Simulation summary

HSE06 + SOC run on Al_Ge at the a-Ti0.33(Si,Ge)0.67/Si0.5Ge0.5 interface (layer 2, site 4, neighbors: 1 Ti + 3 Ge + 1 Si, sample 4) finished: dopant segregation energy referenced to the bulk = -1.11 eV, ΔΦ_Bn = 0.336 eV
r2SCAN (VASP, relaxed, force limit: 0.01, spin orbit: False) run on a-Ti0.50Si0.50/Si contact sample #4 with Si-site Sn in the film (site #2, neighbors 5 × Ti, 2 × Si) finished: dopant segregation energy referenced to the bulk = -0.569 eV, ΔΦ_Bn = 0.0218 eV, volume expansion caused by the dopant = 9.32 Å3
r2SCAN (VASP, relaxed) run on Sb dopant occupying Si site 12 in the film of an a-Ti0.33(Si,Ge)0.67-on-Si0.5Ge0.5 contact (coordination 5 Ti + 1 Ge + 1 Si, sample 1) finished: dopant segregation energy referenced to the bulk = -1.23 eV, ΔΦ_Bn = -0.00971 eV, volume expansion caused by the dopant = 5.92 Å3
PET-MAD (a learned potential, unrelaxed) run on Sb for Si in plane 5 (site 1, with 4 Si as neighbours) at a contact of amorphous Co0.50Si0.50 on Si, sample 2 finished: dopant segregation energy referenced to the bulk = 0.0355 eV
r2SCAN (VASP, relaxed) run on arsenic dopant replacing silicon at site 3 of atomic plane 4 (coordinated by 4 Si) at the interface between silicon and amorphous Ti0.50Si0.50, wide sample 1 finished: dopant segregation energy referenced to the bulk = -0.347 eV, ΔΦ_Bn = -0.219 eV, volume expansion caused by the dopant = -0.767 Å3
PET-MAD (a learned potential, unrelaxed) run on sample 3 of the Si0.5Ge0.5/amorphous Ti0.50(Si,Ge)0.50 junction with Si replaced by S at site 3 of plane 1 (neighbour shell of 2 Ti, 1 Ge and 2 Si) finished: dopant segregation energy referenced to the bulk = -1.77 eV
HSE06 + SOC run on Sb dopant occupying Si site 4 in plane 2 of an amorphous Ti0.62Si0.38 contact to Si (1 Ti and 4 Si nearest neighbors, sample 2) finished: dopant segregation energy referenced to the bulk = -0.702 eV, ΔΦ_Bn = -0.274 eV
PET-MAD (a learned potential, unrelaxed) run on Ga dopant occupying Si site 2 in plane 2 of an amorphous Ti0.50Si0.50 contact to Si (1 Ti and 4 Si nearest neighbors, sample 26) finished: dopant segregation energy referenced to the bulk = -0.486 eV
r2SCAN (VASP, relaxed) run on gallium dopant replacing silicon at site 1 of atomic plane 3 (coordinated by 4 Si) at the interface between silicon and amorphous Zr0.50Si0.50, sample 3 finished: dopant segregation energy referenced to the bulk = -0.544 eV, ΔΦ_Bn = 0.502 eV, volume expansion caused by the dopant = -0.272 Å3
r2SCAN (VASP, relaxed, k points: 4, spin orbit: False) run on indium dopant replacing silicon at site 1 of atomic plane 5 (coordinated by 4 Si) at the interface between silicon and amorphous Mo0.33Si0.67, sample 4 finished: dopant segregation energy referenced to the bulk = -0.212 eV, ΔΦ_Bn = 0.0565 eV, volume expansion caused by the dopant = 8.40 Å3
r2SCAN (VASP, relaxed) run on Si-site As at the junction of amorphous Ti0.50(Si,Ge)0.50 with Si0.5Ge0.5 (sample no. 11, layer 1, site no. 2, local environment: 2 Ge, 2 Si) finished: dopant segregation energy referenced to the bulk = -0.694 eV, ΔΦ_Bn = -0.499 eV, volume expansion caused by the dopant = 2.86 Å3
r2SCAN (VASP, relaxed) run on a-Ti0.33Si0.67/Si contact sample #4 with Si-site B in the film (site #11, neighbors 5 × Ti, 3 × Si) finished: dopant segregation energy referenced to the bulk = -0.702 eV, ΔΦ_Bn = -0.212 eV, volume expansion caused by the dopant = -0.594 Å3
r2SCAN (VASP, relaxed, force limit: 0.01) run on Sn for Ge in plane 2 (site 5, with 3 Ge and 1 Si as neighbours) at a contact of amorphous Ti0.50(Si,Ge)0.50 on Si0.5Ge0.5, wide sample 9 finished: dopant segregation energy referenced to the bulk = -0.506 eV, ΔΦ_Bn = -0.0608 eV, volume expansion caused by the dopant = -2.73 Å3
r2SCAN (VASP, unrelaxed) run on aluminum dopant replacing silicon at site 3 of atomic plane 5 (coordinated by 4 Si) at the interface between silicon and amorphous Ti0.50Si0.50, wide sample 3 finished: dopant segregation energy referenced to the bulk = -0.71 eV, ΔΦ_Bn = 0.407 eV
PET-MAD (a learned potential, unrelaxed) run on a-Ti0.50(Si,Ge)0.50/Si0.5Ge0.5 interface model 1 with P_Ge in plane 3 (site 4, first shell of 2 Ge and 2 Si) finished: dopant segregation energy referenced to the bulk = 0.112 eV
HSE06 + SOC (our DFT code) run on Ga-doped a-Ti0.50(Si,Ge)0.50/Si0.5Ge0.5 contact (wide-cell sample 7, dopant on Ge site 5 in plane 3, with 2 Ge and 2 Si neighbors) finished: dopant segregation energy referenced to the bulk = -0.365 eV, ΔΦ_Bn = 0.233 eV
r2SCAN (our DFT code, on VASP's structure) run on sample 4 of the Si0.5Ge0.5/amorphous Ni0.50(Si,Ge)0.50 junction with Si replaced by P at site 4 of plane 2 (neighbour shell of 1 Ni, 2 Ge and 2 Si) finished: dopant segregation energy referenced to the bulk = -1.07 eV, ΔΦ_Bn = -0.151 eV
r2SCAN (VASP, relaxed) run on substitutional sulfur dopant at the amorphous-Ti0.50Si0.50-on-Si contact (wide sample 4, atomic layer 1, Si site 6, neighbouring atoms: 4 Ti and 3 Si) finished: dopant segregation energy referenced to the bulk = -2.46 eV, ΔΦ_Bn = 0.196 eV, volume expansion caused by the dopant = 3.07 Å3
HSE06 + SOC run on a-Ni0.50Ge0.50/Ge contact sample #3 with Ge-site S in the film (site #2, neighbors 2 × Ni, 3 × Ge) finished: dopant segregation energy referenced to the bulk = -2.16 eV, ΔΦ_Bn = -0.154 eV
r2SCAN (VASP, relaxed) run on P for Si in plane 4 (site 1, with 4 Si as neighbours) at a contact of amorphous Ti0.50Si0.50 on Si, sample 11 finished: dopant segregation energy referenced to the bulk = -0.0718 eV, ΔΦ_Bn = -0.388 eV, volume expansion caused by the dopant = -1.38 Å3
PET-MAD (a learned potential, unrelaxed) run on B substituting for Si in atomic layer 2 of the interface between amorphous Ti0.50(Si,Ge)0.50 and Si0.5Ge0.5 (site 4, coordinated by 2 Ti and 3 Si, sample 13) finished: dopant segregation energy referenced to the bulk = 0.326 eV
PET-MAD (a learned potential, unrelaxed) run on selenium dopant replacing silicon at site 1 of atomic plane 1 (coordinated by 4 Si) at the interface between silicon and amorphous Pt0.50Si0.50, sample 1 finished: dopant segregation energy referenced to the bulk = -0.865 eV
r2SCAN (VASP, relaxed) run on a-Ni0.50Ge0.50/Ge contact sample #1 with Ge-site C in the film (site #3, neighbors 1 × Ni, 3 × Ge) finished: dopant segregation energy referenced to the bulk = -0.644 eV, ΔΦ_Bn = 0.0125 eV, volume expansion caused by the dopant = -19.0 Å3
r2SCAN (VASP, relaxed) run on Sb dopant occupying Si site 1 in plane 1 of an amorphous Ni0.50Si0.50 contact to Si (1 Ni and 3 Si nearest neighbors, sample 4) finished: dopant segregation energy referenced to the bulk = -1.05 eV, ΔΦ_Bn = -0.225 eV, volume expansion caused by the dopant = 8.12 Å3
r2SCAN (VASP, relaxed) run on As for Ge in plane 4 (site 1, with 4 Ge as neighbours) at a contact of amorphous Ti0.50Ge0.50 on Ge, sample 2 finished: dopant segregation energy referenced to the bulk = -0.412 eV, ΔΦ_Bn = -0.586 eV, volume expansion caused by the dopant = 4.53 Å3
HSE06 + SOC run on C for Si in the film (site 11, with 9 Ti as neighbours) at a contact of amorphous Ti0.62Si0.38 on Si, sample 4 finished: dopant segregation energy referenced to the bulk = 0.701 eV, ΔΦ_Bn = -0.0202 eV
r2SCAN (VASP, relaxed) run on a-Ti0.50Ge0.50/Ge contact sample #2 with Ge-site S in the film (site #7, neighbors 4 × Ti, 1 × Ge) finished: dopant segregation energy referenced to the bulk = -3.19 eV, ΔΦ_Bn = -0.0139 eV, volume expansion caused by the dopant = -1.46 Å3
HSE06 + SOC run on In in a void of the film (site 3, with 4 Ti, 3 Ge and 3 Si as neighbours) at a contact of amorphous Ti0.50(Si,Ge)0.50 on Si0.5Ge0.5, sample 17 finished: dopant segregation energy referenced to the bulk = -1.96 eV, ΔΦ_Bn = -0.0195 eV
r2SCAN (VASP, relaxed) run on selenium dopant replacing silicon at site 2 of atomic plane 2 (coordinated by 4 Si) at the interface between silicon and amorphous Ti0.33Si0.67, sample 1 finished: dopant segregation energy referenced to the bulk = -1.75 eV, ΔΦ_Bn = -0.113 eV, volume expansion caused by the dopant = 17.8 Å3
r2SCAN (VASP, relaxed) run on Se for Ge in plane 2 (site 3, with 1 Ti and 4 Ge as neighbours) at a contact of amorphous Ti0.50Ge0.50 on Ge, sample 1 finished: dopant segregation energy referenced to the bulk = -1.65 eV, ΔΦ_Bn = -0.289 eV, volume expansion caused by the dopant = -5.56 Å3
r2SCAN (VASP, relaxed) run on sample 4 of the Si0.5Ge0.5/amorphous Ni0.50(Si,Ge)0.50 junction with Si replaced by Sb at site 4 of plane 2 (neighbour shell of 1 Ni, 2 Ge and 2 Si) finished: dopant segregation energy referenced to the bulk = -0.98 eV, ΔΦ_Bn = -0.205 eV, volume expansion caused by the dopant = 11.0 Å3
PET-MAD (a learned potential, unrelaxed) run on indium dopant replacing silicon at site 4 of atomic plane 2 (coordinated by 4 Si) at the interface between silicon and amorphous Ti0.33Si0.67, sample 3 finished: dopant segregation energy referenced to the bulk = -0.437 eV